Calculated properties

With r²SCAN+rVV10, we obtain for ordered In0.25Al0.75As in I-42m a lattice thermal conductivity along a at 300 K by the Boltzmann equation in r2SCAN of 25.78 W/(m K), a lattice thermal conductivity along b at 300 K by the Boltzmann equation in r2SCAN of 25.78 W/(m K), a lattice thermal conductivity along c at 300 K by the Boltzmann equation in r2SCAN of 19.15 W/(m K), a free path beyond which half of the heat is carried at 300 K by the Boltzmann equation in r2SCAN of 345.8 nm, a mean lattice thermal conductivity with one isotope of each element at 300 K by the Boltzmann equation in r2SCAN of 23.63 W/(m K) and a share of the heat-carrying phonons' scattering that is by four-phonon collisions at 300 K by the Boltzmann equation in r2SCAN of 12.9 %. With DFT-r2SCAN, we obtain for SnBaGeSbAs in R3m a lattice thermal conductivity along a at 300 K by the Boltzmann equation in r2SCAN of 2.60 W/(m K), a lattice thermal conductivity along b at 300 K by the Boltzmann equation in r2SCAN of 2.60 W/(m K), a lattice thermal conductivity along c at 300 K by the Boltzmann equation in r2SCAN of 1.19 W/(m K), a free path beyond which half of the heat is carried at 300 K by the Boltzmann equation in r2SCAN of 17.2 nm, a mean lattice thermal conductivity with one isotope of each element at 300 K by the Boltzmann equation in r2SCAN of 2.15 W/(m K) and a share of the heat-carrying phonons' scattering that is by four-phonon collisions at 300 K by the Boltzmann equation in r2SCAN of 11.2 %. With r²SCAN+rVV10, we obtain for SnBeCu2Te4 in I-4 a lattice thermal conductivity along a at 300 K by the Boltzmann equation in r2SCAN of 9.79 W/(m K), a lattice thermal conductivity along b at 300 K by the Boltzmann equation in r2SCAN of 9.79 W/(m K), a lattice thermal conductivity along c at 300 K by the Boltzmann equation in r2SCAN of 8.34 W/(m K), a free path beyond which half of the heat is carried at 300 K by the Boltzmann equation in r2SCAN of 130.7 nm, a mean lattice thermal conductivity with one isotope of each element at 300 K by the Boltzmann equation in r2SCAN of 9.56 W/(m K) and a share of the heat-carrying phonons' scattering that is by four-phonon collisions at 300 K by the Boltzmann equation in r2SCAN of 14.0 %. Calculations on BiZn2Sb3 in P2_1/c with DFT-r2SCAN yield a lattice thermal conductivity along a at 300 K by the Boltzmann equation in r2SCAN of 3.37 W/(m K), a lattice thermal conductivity along b at 300 K by the Boltzmann equation in r2SCAN of 3.71 W/(m K), a lattice thermal conductivity along c at 300 K by the Boltzmann equation in r2SCAN of 6.11 W/(m K), a free path beyond which half of the heat is carried at 300 K by the Boltzmann equation in r2SCAN of 108.6 nm, a mean lattice thermal conductivity with one isotope of each element at 300 K by the Boltzmann equation in r2SCAN of 4.37 W/(m K) and a share of the heat-carrying phonons' scattering that is by four-phonon collisions at 300 K by the Boltzmann equation in r2SCAN of 12.9 %. With DFT-r2SCAN, we obtain for AlZnRb2As2Br in Cmme a lattice thermal conductivity along a at 300 K by the Boltzmann equation in r2SCAN of 1.58 W/(m K), a lattice thermal conductivity along b at 300 K by the Boltzmann equation in r2SCAN of 0.50 W/(m K), a lattice thermal conductivity along c at 300 K by the Boltzmann equation in r2SCAN of 1.37 W/(m K), a free path beyond which half of the heat is carried at 300 K by the Boltzmann equation in r2SCAN of 5.5 nm, a mean lattice thermal conductivity with one isotope of each element at 300 K by the Boltzmann equation in r2SCAN of 1.16 W/(m K) and a share of the heat-carrying phonons' scattering that is by four-phonon collisions in r2SCAN at 300 K of 21 %. With DFT-r2SCAN, we obtain for wadsleyite (Mg2SiO4) in Imma a lattice thermal conductivity along a at 300 K by the Boltzmann equation in r2SCAN of 24.45 W/(m K), a lattice thermal conductivity along b at 300 K by the Boltzmann equation in r2SCAN of 18.58 W/(m K), a lattice thermal conductivity along c at 300 K by the Boltzmann equation in r2SCAN of 17.80 W/(m K), a free path beyond which half of the heat is carried at 300 K by the Boltzmann equation in r2SCAN of 67.6 nm, a mean lattice thermal conductivity with one isotope of each element at 300 K by the Boltzmann equation in r2SCAN of 20.68 W/(m K) and a share of the heat-carrying phonons' scattering that is by four-phonon collisions at 300 K by the Boltzmann equation in r2SCAN of 3.0 %. Experiment gives Mg2SiO4 (forsterite, Pnma) a thermal conductivity of 5.13 W/(m K) (295 K) and a thermal conductivity of 3 W/(m K) (ceramic, 298 K). Calculations on Pb2In6Ni8TiZr5Hf2Li6 in R3m with DFT-r2SCAN yield a lattice thermal conductivity along a at 300 K by the Boltzmann equation in r2SCAN of 6.33 W/(m K), a lattice thermal conductivity along b at 300 K by the Boltzmann equation in r2SCAN of 6.33 W/(m K), a lattice thermal conductivity along c at 300 K by the Boltzmann equation in r2SCAN of 3.50 W/(m K), a free path beyond which half of the heat is carried at 300 K by the Boltzmann equation in r2SCAN of 50.3 nm, a mean lattice thermal conductivity with one isotope of each element at 300 K by the Boltzmann equation in r2SCAN of 5.54 W/(m K) and a share of the heat-carrying phonons' scattering that is by four-phonon collisions at 300 K by the Boltzmann equation in r2SCAN of 3.8 %. Calculations on In2CuAsTe2 in I-4m2 with r²SCAN+rVV10 yield a lattice thermal conductivity along a at 300 K by the Boltzmann equation in r2SCAN of 9.74 W/(m K), a lattice thermal conductivity along b at 300 K by the Boltzmann equation in r2SCAN of 9.74 W/(m K), a lattice thermal conductivity along c at 300 K by the Boltzmann equation in r2SCAN of 6.48 W/(m K), a free path beyond which half of the heat is carried at 300 K by the Boltzmann equation in r2SCAN of 130.8 nm, a mean lattice thermal conductivity with one isotope of each element at 300 K by the Boltzmann equation in r2SCAN of 8.73 W/(m K) and a share of the heat-carrying phonons' scattering that is by four-phonon collisions at 300 K by the Boltzmann equation in r2SCAN of 18.3 %. With DFT-r2SCAN, we obtain for BeGeP2 in P-4m2 a lattice thermal conductivity along a at 300 K by the Boltzmann equation in r2SCAN of 96.76 W/(m K), a lattice thermal conductivity along b at 300 K by the Boltzmann equation in r2SCAN of 96.76 W/(m K), a lattice thermal conductivity along c at 300 K by the Boltzmann equation in r2SCAN of 59.07 W/(m K), a free path beyond which half of the heat is carried at 300 K by the Boltzmann equation in r2SCAN of 250.9 nm, a mean lattice thermal conductivity with one isotope of each element at 300 K by the Boltzmann equation in r2SCAN of 112.92 W/(m K) and a share of the heat-carrying phonons' scattering that is by four-phonon collisions at 300 K by the Boltzmann equation in r2SCAN of 5.7 %. Calculations on Al2InF9 in P321 with DFT-r2SCAN yield a lattice thermal conductivity along a at 300 K by the Boltzmann equation in r2SCAN of 3.28 W/(m K), a lattice thermal conductivity along b at 300 K by the Boltzmann equation in r2SCAN of 3.28 W/(m K), a lattice thermal conductivity along c at 300 K by the Boltzmann equation in r2SCAN of 5.18 W/(m K), a free path beyond which half of the heat is carried at 300 K by the Boltzmann equation in r2SCAN of 13.5 nm, a mean lattice thermal conductivity with one isotope of each element at 300 K by the Boltzmann equation in r2SCAN of 3.91 W/(m K) and a share of the heat-carrying phonons' scattering that is by four-phonon collisions at 300 K by the Boltzmann equation in r2SCAN of 9.9 %. Calculations on Ga4In2O9 in P-3c1 with DFT-r2SCAN yield a lattice thermal conductivity along a at 300 K by the Boltzmann equation in r2SCAN of 6.34 W/(m K), a lattice thermal conductivity along b at 300 K by the Boltzmann equation in r2SCAN of 6.34 W/(m K), a lattice thermal conductivity along c at 300 K by the Boltzmann equation in r2SCAN of 8.68 W/(m K), a free path beyond which half of the heat is carried at 300 K by the Boltzmann equation in r2SCAN of 43.6 nm, a mean lattice thermal conductivity with one isotope of each element at 300 K by the Boltzmann equation in r2SCAN of 7.19 W/(m K) and a share of the heat-carrying phonons' scattering that is by four-phonon collisions at 300 K by the Boltzmann equation in r2SCAN of 7.0 %. Calculations on In27Rb8Sb19 in P-4 with r²SCAN+rVV10 yield a lattice thermal conductivity along a at 300 K by the Boltzmann equation in r2SCAN of 0.68 W/(m K), a lattice thermal conductivity along b at 300 K by the Boltzmann equation in r2SCAN of 0.68 W/(m K), a lattice thermal conductivity along c at 300 K by the Boltzmann equation in r2SCAN of 0.70 W/(m K), a free path beyond which half of the heat is carried at 300 K by the Boltzmann equation in r2SCAN of 46.3 nm, a mean lattice thermal conductivity with one isotope of each element at 300 K by the Boltzmann equation in r2SCAN of 0.69 W/(m K) and a share of the heat-carrying phonons' scattering that is by four-phonon collisions at 300 K by the Boltzmann equation in r2SCAN of 13.6 %. Calculations on ordered Sn0.75Ge0.25O2 in Immm with DFT-r2SCAN yield a lattice thermal conductivity along a at 300 K by the Boltzmann equation in r2SCAN of 34.53 W/(m K), a lattice thermal conductivity along b at 300 K by the Boltzmann equation in r2SCAN of 22.16 W/(m K), a lattice thermal conductivity along c at 300 K by the Boltzmann equation in r2SCAN of 22.88 W/(m K), a free path beyond which half of the heat is carried at 300 K by the Boltzmann equation in r2SCAN of 65.2 nm, a mean lattice thermal conductivity with one isotope of each element at 300 K by the Boltzmann equation in r2SCAN of 27.62 W/(m K) and a share of the heat-carrying phonons' scattering that is by four-phonon collisions at 300 K by the Boltzmann equation in r2SCAN of 3.0 %. Calculations on CdIn2GeN4 in Cmc21 with DFT-r2SCAN yield a lattice thermal conductivity along a at 300 K by the Boltzmann equation in r2SCAN of 28.37 W/(m K), a lattice thermal conductivity along b at 300 K by the Boltzmann equation in r2SCAN of 27.99 W/(m K), a lattice thermal conductivity along c at 300 K by the Boltzmann equation in r2SCAN of 33.68 W/(m K), a free path beyond which half of the heat is carried at 300 K by the Boltzmann equation in r2SCAN of 280.6 nm, a mean lattice thermal conductivity with one isotope of each element at 300 K by the Boltzmann equation in r2SCAN of 31.36 W/(m K) and a share of the heat-carrying phonons' scattering that is by four-phonon collisions at 300 K by the Boltzmann equation in r2SCAN of 5.2 %. With DFT-r2SCAN, we obtain for LaRh3O6 in Cmcm a lattice thermal conductivity along a at 300 K by the Boltzmann equation in r2SCAN of 27.97 W/(m K), a lattice thermal conductivity along b at 300 K by the Boltzmann equation in r2SCAN of 35.13 W/(m K), a lattice thermal conductivity along c at 300 K by the Boltzmann equation in r2SCAN of 8.48 W/(m K), a free path beyond which half of the heat is carried at 300 K by the Boltzmann equation in r2SCAN of 39.5 nm, a mean lattice thermal conductivity with one isotope of each element at 300 K by the Boltzmann equation in r2SCAN of 23.88 W/(m K) and a share of the heat-carrying phonons' scattering that is by four-phonon collisions at 300 K by the Boltzmann equation in r2SCAN of 3.3 %. With DFT-r2SCAN, we obtain for Ca3CoN3 in P63/m (remark: without scattering by spins) a lattice thermal conductivity along a at 300 K by the Boltzmann equation in r2SCAN of 7.37 W/(m K), a lattice thermal conductivity along b at 300 K by the Boltzmann equation in r2SCAN of 7.37 W/(m K), a lattice thermal conductivity along c at 300 K by the Boltzmann equation in r2SCAN of 10.58 W/(m K), a mean lattice thermal conductivity with one isotope of each element at 300 K by the Boltzmann equation in r2SCAN of 8.54 W/(m K) and a lattice thermal conductivity in its best direction at 300 K by the Boltzmann equation in r2SCAN of 10.58 W/(m K). Calculations on Co4W2Ti2CaNaGeAs5 in Pm with DFT-r2SCAN yield a lattice thermal conductivity along a at 300 K by the Boltzmann equation in r2SCAN of 10.13 W/(m K), a lattice thermal conductivity along b at 300 K by the Boltzmann equation in r2SCAN of 11.01 W/(m K), a lattice thermal conductivity along c at 300 K by the Boltzmann equation in r2SCAN of 2.69 W/(m K), a free path beyond which half of the heat is carried at 300 K by the Boltzmann equation in r2SCAN of 38.5 nm, a mean lattice thermal conductivity with one isotope of each element at 300 K by the Boltzmann equation in r2SCAN of 7.88 W/(m K) and a share of the heat-carrying phonons' scattering that is by four-phonon collisions at 300 K by the Boltzmann equation in r2SCAN of 3.8 %. With DFT-r2SCAN, we obtain for Sc5LuTl2Te10 in Pm a lattice thermal conductivity along a at 300 K by the Boltzmann equation in r2SCAN of 0.30 W/(m K), a lattice thermal conductivity along b at 300 K by the Boltzmann equation in r2SCAN of 0.69 W/(m K), a lattice thermal conductivity along c at 300 K by the Boltzmann equation in r2SCAN of 0.23 W/(m K), a free path beyond which half of the heat is carried at 300 K by the Boltzmann equation in r2SCAN of 2.1 nm, a mean lattice thermal conductivity with one isotope of each element at 300 K by the Boltzmann equation in r2SCAN of 0.41 W/(m K) and a share of the heat-carrying phonons' scattering that is by four-phonon collisions at 300 K by the Boltzmann equation in r2SCAN of 21.0 %. With DFT-r2SCAN, we obtain for CaPt3O6 in Immm (remark: without scattering by electrons) a lattice thermal conductivity along a at 300 K by the Boltzmann equation in r2SCAN of 36.98 W/(m K), a lattice thermal conductivity along b at 300 K by the Boltzmann equation in r2SCAN of 6.93 W/(m K), a lattice thermal conductivity along c at 300 K by the Boltzmann equation in r2SCAN of 11.51 W/(m K), a mean lattice thermal conductivity with one isotope of each element at 300 K by the Boltzmann equation in r2SCAN of 18.71 W/(m K) and a lattice thermal conductivity in its best direction at 300 K by the Boltzmann equation in r2SCAN of 36.98 W/(m K). Calculations on UBiBaKO7 in P2_1/m with DFT-r2SCAN yield a lattice thermal conductivity along a at 300 K by the Boltzmann equation in r2SCAN of 1.58 W/(m K), a lattice thermal conductivity along b at 300 K by the Boltzmann equation in r2SCAN of 1.53 W/(m K), a lattice thermal conductivity along c at 300 K by the Boltzmann equation in r2SCAN of 1.35 W/(m K), a free path beyond which half of the heat is carried at 300 K by the Boltzmann equation in r2SCAN of 4.3 nm, a mean lattice thermal conductivity with one isotope of each element at 300 K by the Boltzmann equation in r2SCAN of 1.48 W/(m K) and a share of the heat-carrying phonons' scattering that is by four-phonon collisions at 300 K by the Boltzmann equation in r2SCAN of 14.8 %. With r²SCAN+rVV10, we obtain for TlInSe2 in I4/mcm a lattice thermal conductivity along a at 300 K by the Boltzmann equation in r2SCAN of 0.40 W/(m K), a lattice thermal conductivity along b at 300 K by the Boltzmann equation in r2SCAN of 0.40 W/(m K), a lattice thermal conductivity along c at 300 K by the Boltzmann equation in r2SCAN of 1.42 W/(m K), a free path beyond which half of the heat is carried at 300 K by the Boltzmann equation in r2SCAN of 4.0 nm, a mean lattice thermal conductivity with one isotope of each element at 300 K by the Boltzmann equation in r2SCAN of 0.75 W/(m K) and a share of the heat-carrying phonons' scattering that is by four-phonon collisions at 300 K by the Boltzmann equation in r2SCAN of 32.4 %. Calculations on γ-In2Se3 with r²SCAN+rVV10 yield a lattice thermal conductivity along a at 300 K by the Boltzmann equation in r2SCAN of 1.28 W/(m K), a lattice thermal conductivity along b at 300 K by the Boltzmann equation in r2SCAN of 1.28 W/(m K), a lattice thermal conductivity along c at 300 K by the Boltzmann equation in r2SCAN of 1.24 W/(m K), a free path beyond which half of the heat is carried at 300 K by the Boltzmann equation in r2SCAN of 67.0 nm, a mean lattice thermal conductivity with one isotope of each element at 300 K by the Boltzmann equation in r2SCAN of 1.28 W/(m K) and a share of the heat-carrying phonons' scattering that is by four-phonon collisions at 300 K by the Boltzmann equation in r2SCAN of 9.1 %. Measurements on In2Se3 (α1, hexagonal) find a thermal conductivity of 1.05 W/(m K) (300 K, lattice part). Measurements on In2Se3 (β, R-3m) find a thermal conductivity of 4 W/(m K) (in the basal plane, 5 nm thick layer, micro-Raman with FEA). Calculations on Tl2GaTiAs3O12 in P2_13 with DFT-r2SCAN yield a lattice thermal conductivity along a at 300 K by the Boltzmann equation in r2SCAN of 1.15 W/(m K), a lattice thermal conductivity along b at 300 K by the Boltzmann equation in r2SCAN of 1.15 W/(m K), a lattice thermal conductivity along c at 300 K by the Boltzmann equation in r2SCAN of 1.15 W/(m K), a free path beyond which half of the heat is carried at 300 K by the Boltzmann equation in r2SCAN of 24.7 nm, a mean lattice thermal conductivity with one isotope of each element at 300 K by the Boltzmann equation in r2SCAN of 1.15 W/(m K) and a share of the heat-carrying phonons' scattering that is by four-phonon collisions at 300 K by the Boltzmann equation in r2SCAN of 18.7 %. With r²SCAN+rVV10, we obtain for AcBr2F in R3m a lattice thermal conductivity along a at 300 K by the Boltzmann equation in r2SCAN of 4.66 W/(m K), a lattice thermal conductivity along b at 300 K by the Boltzmann equation in r2SCAN of 4.66 W/(m K), a lattice thermal conductivity along c at 300 K by the Boltzmann equation in r2SCAN of 0.79 W/(m K), a free path beyond which half of the heat is carried at 300 K by the Boltzmann equation in r2SCAN of 25.1 nm, a mean lattice thermal conductivity with one isotope of each element at 300 K by the Boltzmann equation in r2SCAN of 3.39 W/(m K) and a share of the heat-carrying phonons' scattering that is by four-phonon collisions at 300 K by the Boltzmann equation in r2SCAN of 13.0 %.